DFT results

Within r2SCAN with HSE06 band edges, a CoAl contact to GaP(001) (remark: this method failed a lab check: a barrier's change between two contacts on one III–V crystal; this method failed a lab check: a barrier's change between two nitrides or other such compounds on Si or Ge) is found to have an electron Schottky barrier of 1.22 eV and a hole Schottky barrier of 1.02 eV.
a V5Si3 contact to Si(110), with In segregation was studied in r2SCAN with HSE06 band edges (remark: this method failed its lab check), where its electron Schottky barrier equals 0.57 eV and its hole Schottky barrier equals 0.55 eV.
cubic PdGa(100) on top of orthorhombic AlGaN2(010) [wurtzite (10-10)] was studied in r2SCAN+rVV10 with HSE06 band edges (remark: this method failed a lab check: a barrier's change between two metals on one substrate), where its electron Schottky barrier equals 2.19 eV and its hole Schottky barrier equals 2.20 eV.
Within r2SCAN with HSE06 band edges, a LaC2 contact to diamond(111) (remark: this method failed its lab check) is found to have an electron Schottky barrier of 3.91 eV and a hole Schottky barrier of 1.38 eV.
Within r2SCAN with hybrid band edges, a-Ta0.8Hf0.2O2.4 deposited on Si (remark: a learned potential made the glass; this method failed its lab check) is found to have an electron tunneling barrier of 0.669 eV and a hole tunneling barrier of 3.971 eV.
a-Si0.6La0.4O1.31N0.33 deposited on Si was studied in r2SCAN with hybrid band edges (remark: a learned potential made the glass; this method failed its lab check), where its electron tunneling barrier equals 2.025 eV and its hole tunneling barrier equals 2.772 eV.
tetragonal TiGa3(112) on top of tetragonal NiSi3P4(100) was studied in r2SCAN+rVV10 with HSE06 band edges (remark: this method failed a lab check: a barrier's change between two metals on one substrate), where its electron Schottky barrier equals 0.52 eV and its hole Schottky barrier equals 0.40 eV.
CuPd(110) on Hf-ended SrHfO3(010) (orthorhombic perovskite structure) was studied in r2SCAN+rVV10 with HSE06 band edges, where its electron Schottky barrier equals 2.90 eV.
Within r2SCAN+rVV10 with HSE06 band edges, cubic Ta(110) on top of orthorhombic MgB7(010) (remark: this method failed a lab check: a barrier's change between two metals on one substrate) is found to have an electron Schottky barrier of 0.85 eV and a hole Schottky barrier of 1.31 eV.
the B2O3(01−11)–CuPd(110) interface was studied in r2SCAN+rVV10 with HSE06 band edges, where its electron Schottky barrier equals 3.57 eV.
Within r2SCAN+rVV10 with HSE06 band edges, orthorhombic IrSi(011) on top of cubic SrO(100) (remark: this method failed a lab check: a barrier's change between two metals on one substrate) is found to have an electron Schottky barrier of 1.38 eV and a hole Schottky barrier of 3.39 eV.
the NiSi/Si interface with NiSi(212) ∥ Si(001) was studied in HSE (remark: an idealized interface; the same calculation in r2SCAN failed its lab check), where its n-type Schottky barrier ΦBn equals 0.75 eV and its barrier height for hole injection from the contact equals 0.40 eV.
a HfGa3 contact to Si(110) was studied in r2SCAN with HSE06 band edges (remark: this method failed its lab check), where its electron Schottky barrier equals 0.41 eV and its hole Schottky barrier equals 0.71 eV.
Within r2SCAN+rVV10 with HSE06 band edges, cubic TaC(100) on top of cubic ZrO2(111) (remark: this method failed a lab check: a barrier's change between two metals on one substrate) is found to have an electron Schottky barrier of 1.09 eV and a hole Schottky barrier of 3.91 eV.
Within r2SCAN with HSE06 band edges, a HfSi2 contact to F-terminated diamond(001) (remark: this method failed its lab check) is found to have an electron Schottky barrier of 1.12 eV and a hole Schottky barrier of 4.18 eV.
Within r2SCAN+rVV10 with HSE06 band edges, cubic V3Sb(100) on top of HfO2(001) (Pbca) (remark: this method failed a lab check: a barrier's change between two metals on one substrate) is found to have an electron Schottky barrier of 1.72 eV and a hole Schottky barrier of 4.29 eV.
cubic NbIr3(110) on top of cubic LaAlO3(110) was studied in r2SCAN+rVV10 with HSE06 band edges (remark: this method failed a lab check: a barrier's change between two metals on one substrate), where its electron Schottky barrier equals 1.20 eV and its hole Schottky barrier equals 3.67 eV.
Within r2SCAN with HSE06 band edges, an In contact to ZnS(110) (remark: this method failed a lab check: a barrier's change between two contacts on one III–V crystal; this method failed a lab check: a barrier's change between two nitrides or other such compounds on Si or Ge) is found to have an electron Schottky barrier of 1.28 eV and a hole Schottky barrier of 2.08 eV. In experiments on In on ZnS, the Schottky barrier for electrons is 1.5 eV (298 K, vacuum-cleaved surface, photoresponse).
a-B2Si2O7 deposited on ML MoS2 was studied in r2SCAN with hybrid band edges (remark: a learned potential made the glass; this method failed its lab check), where its electron tunneling barrier equals 3.358 eV and its hole tunneling barrier equals 4.98 eV.
Within r2SCAN+rVV10 with HSE06 band edges, P63mc MoN(10-10) on P213 ZrOS(100) (remark: this method failed a lab check: a barrier's change between two metals on one substrate) is found to have an electron Schottky barrier of 0.96 eV and a hole Schottky barrier of 2.52 eV.
Within r2SCAN with HSE06 band edges, a TaGe2 contact to InGaAs2(110) (remark: this method failed a lab check: a barrier's change between two contacts on one III–V crystal; this method failed a lab check: a barrier's change between two nitrides or other such compounds on Si or Ge) is found to have an electron Schottky barrier of -0.13 eV and a hole Schottky barrier of 0.65 eV.
Within r2SCAN+rVV10 with HSE06 band edges, the Y2Si2O7(110)–Ni(001) interface is found to have an electron Schottky barrier of 2.57 eV.
Within HSE, Ti substituting for Ni at the NiSi0.5Ge0.5(10-1)/Si0.5Ge0.5(111) interface (areal density 1.88 × 10¹⁴ cm⁻²) (remark: a lone dopant may differ; an idealized interface; the same calculation in r2SCAN failed its lab check) is found to have an n-type Schottky barrier ΦBn of 0.69 eV and a barrier height for hole injection from the contact of 0.23 eV.
the Ta(110)/ML HfS2 contact was studied in r2SCAN+rVV10 with HSE06 band edges (remark: the sheet didn't stay whole; this method failed a lab check: a barrier's change between two contacts, against spectra), where its electron Schottky barrier equals 0.521 eV and its hole Schottky barrier equals 1.532 eV.
Within r2SCAN+rVV10 with HSE06 band edges, monolayer ZrS2 on Ru(0001) (remark: the sheet didn't stay whole; this method failed a lab check: a barrier's change between two contacts, against spectra) is found to have an electron Schottky barrier of 0.749 eV and a hole Schottky barrier of 1.237 eV.
Within r2SCAN+rVV10 with HSE06 band edges, hexagonal Zr(10-10) on top of hexagonal GaN(10-10) (remark: this method failed a lab check: a barrier's change between two metals on one substrate) is found to have an electron Schottky barrier of 1.16 eV and a hole Schottky barrier of 2.04 eV.
P63/mmc Mo2GaC(10-10) on Pnma YF3(010) was studied in r2SCAN+rVV10 with HSE06 band edges (remark: this method failed a lab check: a barrier's change between two metals on one substrate), where its electron Schottky barrier equals 2.98 eV and its hole Schottky barrier equals 7.33 eV.
Within r2SCAN with HSE06 band edges, a NbIr contact to GaN(0001) (remark: this method failed its lab check) is found to have an electron Schottky barrier of 1.07 eV and a hole Schottky barrier of 2.09 eV.
Within r2SCAN with HSE06 band edges, an InP3 contact to GaP(110) (remark: this method failed its lab check) is found to have an electron Schottky barrier of 1.21 eV and a hole Schottky barrier of 1.02 eV.
I41md NbAs(101) on F-43m SiC(110) was studied in r2SCAN+rVV10 with HSE06 band edges (remark: this method failed a lab check: a barrier's change between two metals on one substrate), where its electron Schottky barrier equals 0.53 eV and its hole Schottky barrier equals 1.69 eV.
Within r2SCAN with HSE06 band edges, an Ir2Si contact to O-terminated diamond(001) (remark: this method failed its lab check) is found to have an electron Schottky barrier of 3.46 eV and a hole Schottky barrier of 1.83 eV.
Within r2SCAN+rVV10 with HSE06 band edges, monolayer ZrSe2 on Sn(100) (remark: this method failed a lab check: a barrier's change between two contacts, against spectra) is found to have an electron Schottky barrier of 0.255 eV and a hole Schottky barrier of 0.787 eV.